Simulation summary

single Mg adatom at a densely packed step edge of Mo(110)
functional: transition-state theory on r²SCAN+rVV10
remark: this method missed its lab check on barriers; the slab's magnetism may be an artefact
rate per path of descending the step by a hop (25 °C): 140 s⁻¹
rate per path of descending the step by a hop (100 °C): 18000 s⁻¹
rate per path of descending the step by a hop (250 °C): 4.6e+06 s⁻¹
rate per path of descending the step by a hop (400 °C): 9.9e+07 s⁻¹

surface reaction HCOOH(ads) + Cl(ads) → HCOO(ads) + HCl(ads) on Ir(111)
functional: harmonic transition-state theory on optB88-vdW//rev-vdW-DF2
remark: the same calculation in rev-vdW-DF2 missed its lab check on barriers; a lower minimum than the products' lies just after the saddle
log10 of the backward rate constant in s⁻¹ (300 °C, per site at unit coverages): 13.1

TiSi2(001) (Strukturbericht C54, clean surface), surface Ti atom (bonded to 8 Si, and to 2 C of the adsorbate; level with the adsorbate-free surface's top heavy atom) beside intact adsorbed thiophene, coverage = 0.64/nm2
functional: RPBE ΔSCF on r²SCAN+rVV10 geometries
remark: its lab check passed, but had no case like this; the thin slab distorts; the surface is metastable, as it has a lower form; its calibration, in a metal, may not carry over
core-level Ti 2p3/2 binding energy (from the Fermi level, calibrated to one measured line): 453.80 eV

4H-polytype SiC, (000-1) surface with bilayer steps, remaining dangling bonds terminated by H, reaction SiCl2(g) + CH3* → CH2(SiHCl2)* (insertion in a surface bond) at a surface Si atom at a step's edge, next to an H-covered Si atom, in-plane cell area 2.62 nm²
functional: transition-state theory on r²SCAN+rVV10
remark: not checked against measurements
log10 of the rate of crossing the barrier in s⁻¹ (from the gas at 1 Torr, per free site, 1100 °C): -3.3
log10 of the rate of crossing the barrier in s⁻¹ (from the gas at 1 Torr, per free site, 1350 °C): -2.4
log10 of the rate of crossing the barrier in s⁻¹ (from the gas at 1 Torr, per free site, 1600 °C): -1.8
log10 of the rate constant of crossing the barrier in s⁻¹ (from the adsorbed state, 1100 °C): 5.4
log10 of the rate constant of crossing the barrier in s⁻¹ (from the adsorbed state, 1350 °C): 6.5
log10 of the rate constant of crossing the barrier in s⁻¹ (from the adsorbed state, 1600 °C): 7.3